First-principles data

short-circuited Pt/PbTiO3/Pt heterostructure (tetragonal P4mm film, all layers (001)-oriented), 17 cation planes thick, ending in PbO, fcc Pt strained to fit the film, single domain, with Ba in place of all the outermost cations at its top interface, at the bottom electrode by r²SCAN+rVV10 (remark: this method missed its lab check; carriers spilled into the film in r2SCAN+rVV10, so barriers and fields reflect a pinned band edge, not the interface; an interface reacted; includes any change in the interface's bonding) → electron barrier change ΔΦn upon polarization switching (away from the electrode minus toward it) 0.24 eV, change in electron Schottky barrier height on polarization reversal, scaled to a thick film (P away from minus toward the electrode) 0.28 eV, effective interfacial screening length 0.014 Å
amorphous mixed oxide of indium, gallium and zinc in the atomic proportions 1:1:2, O atom (bonded to 1 In and 3 Zn; to 1 Ga and 2 Zn without the defect; 2.38 Å from the defect) at interstitial H (charge -1; as a hydroxyl; nearest metals Zn at 2.4 Å, Zn at 2.5 Å, In at 2.7 Å, Zn at 2.8 Å and Zn at 3.3 Å) by r2SCAN (remark: not checked against measurements; a learned potential made the glass; metals trap two of the electrons, and in HSE06 such forms are almost never as stable as charge +1; includes a lasting rearrangement of the glass; without the cell's charged background, about 0.2 eV higher per unit of positive charge; with the core hole its sign may differ) → O 1s binding energy shift without final-state effects, relative to the O average in the defect-free film -0.04 eV, initial-state O 1s core-level binding energy shift relative to the same atom in the defect-free structure 0.07 eV
rutile germanium(IV) oxide, N-vacancy pair (N_O–V_O), at the global minimum of its migration energy profile by PBEsol (remark: a rival form or path lies close; not checked against measurements) → relaxation volume of the defect with charge +1, electron chemical potential at the VBM 3.7 Å^3, relaxation volume (charge state +1, electron reservoir at the CBM) 11.9 Å^3
TiReSi (space group P-62m, No. 189), geometry optimized at the r²SCAN level by PBEsol → ballistic-limit conductance per cross-sectional area, current crossing the (0001) plane 0.302 ×10¹⁵ S/m², ballistic-limit conductance per cross-sectional area, current crossing the (10-10) plane 0.137 ×10¹⁵ S/m², ballistic-limit conductance per cross-sectional area, current crossing the (11-20) plane 0.141 ×10¹⁵ S/m², ballistic-limit conductance per cross-sectional area, current crossing the (10-11) plane 0.277 ×10¹⁵ S/m²
monoclinic HfO2(001) between TaN(001) electrodes, Ta atom (bonded to 5 N at 2.29 to 2.37 Å, 1 Ta at 2.82 Å and 1 Hf at 3.16 Å; in the electrode's outer plane) in a stack by r2SCAN (remark: one small model of the interface; the stack has a lower, rebuilt form) → Bader charge on Ta in the ground state 1.10 e
a free-standing (001) film of 6 cation layers cut from antipolar orthorhombic (Pbca) ZrO2, indexed on a 10.1 × 5.3 × 5.1 Å cell, with 5 H2O taken up on each face per 53 Å² cell by r²SCAN+rVV10 (remark: not checked against measurements; some molecules are loosely bound and turn easily; sensitive to the arrangement of H) → mean Bader charge of H2O bound to no cations (at the face with the higher vacuum level) -0.01 e
cubic diindium trioxide, N-H pair (N_O–H_i), charge 0, atom: O with 4 In at 2.11 to 2.28 Å, 2.8 Å from the defect by r²SCAN ΔSCF (remark: such values missed their lab check) → O 1s core-level shift relative to the perfect crystal -0.20 eV, initial-state O 1s binding-energy shift with respect to the pristine crystal -0.18 eV, final-state relaxation contribution to the O 1s BE shift from the perfect-lattice value -0.02 eV
MgO (space group Fm-3m), C on O's site, neutral, 2 unpaired electrons, 1e20 defects/cm³ by r²SCAN + T-matrix and Boltzmann transport (remark: this method missed its lab check; leaves out scattering by the defect's spin or reorientation; the change in the bonds probably reaches beyond the atoms calculated) → phonon thermal conductivity kph at 300 K for a Casimir length of 20 nm 17.5 W/(m K), phonon thermal conductivity kph at 300 K for a Casimir length of 100 nm 27.6 W/(m K), phonon thermal conductivity kph at 300 K for a Casimir length of 1000 nm 36.8 W/(m K)
Al/Ta co-substituted ZrO2 (monoclinic, P21/c) with cation fractions of 12.5% and 12.5%, respectively, cell and ions relaxed to zero stress, single Zr24Al4Ta4O64 SQS cell by PBEsol (remark: not checked against measurements) → calculated VBM–CBM gap (counting any defect levels) 3.29 eV
SiOCH model surface of methylated a-SiO2 (2.8 Si-CH3/nm², 1.4 OH/nm²), reaction O-H* + SiH4 → O-SiH3* + H2, cell footprint 1.45 nm², gas pressure set to 10 Pa by transition-state theory on optB88-vdW//r²SCAN+rVV10 (remark: not checked against measurements; one patch of a glass that a learned potential made; the slab may have a lower form) → log10 of the desorption rate constant of the gaseous product in s⁻¹ at 250 °C 12.1
an isolated pair of neutral He and In atoms, lowest electronic state found, relative to the separate atoms by scalar-relativistic ωB97M-V (remark: not checked against measurements) → interaction energy at a separation of 2.2 Å 0.332 eV, interaction energy at a separation of 2.4 Å 0.167 eV, interaction energy at a separation of 2.6 Å 0.079 eV, interaction energy at a separation of 2.8 Å 0.033 eV
wurtzite-type Al0.75Sc0.25N with lanthanum substituted on 8.33% of the cation sites, (0001) film, εxx = εyy = +2%, single SQS cell (Al32Sc12La4N48) by r2SCAN (remark: not checked against measurements) → basal-plane static dielectric constant at fixed strain 11.16, static k value along c at fixed strain 16.04
gas-phase reaction AlMe2(nPr) → AlMe2 + nPr by PBE0-D3(BJ) → Al-C bond distance to the departing ligand in the reactant complex 1.968 Å, Σ(Wiberg-Mayer bond orders) to the leaving ligand 0.81, relaxed stretching force constant of the bond being broken 215 N/m, Bader charge of the leaving ligand in the reactant -0.76 e, electronic dissociation energy to unrelaxed fragments 360 kJ mol⁻¹
amorphous HfO2 with 6.7 OH per nm², reaction O-[C6H11]* + HfCl4 → O-HfCl3* + [C6H11]Cl at a full inhibitor layer of 3-hexyne (bound by hexyne + H* → C6H11*; 2.5 per nm²), less one molecule per cell,, 1.19 nm² cell, gas at 10 Pa by transition-state theory on rev-vdW-DF2//r²SCAN+rVV10 (remark: not checked against measurements; one patch of a glass that a learned potential made; with estimated vibrations) → log10 of the forward rate constant from the adsorbed state (s⁻¹) at 250 °C -3.3
aqueous conversion of [Ru(OH)4(H2O)2] (octahedral, triplet) to [Ru(OH)4(H2O)] (trigonal bipyramidal, singlet), liquid water as the balancing species by LC-ωPBE-D3(BJ)/SMD//B3LYP-D4 with no outer waters (remark: not checked against measurements) → standard Gibbs energy change (ΔG°, 25 °C) 5.0 kJ mol⁻¹
CCCC* → 2 C2* on Al/Co-terminated CoAl(110) by harmonic transition-state theory on RPBE//rev-vdW-DF2 (remark: the program warned about an electronic state) → base-10 logarithm of the per-site reverse rate constant in s⁻¹ at 300 °C and unit coverages 2.6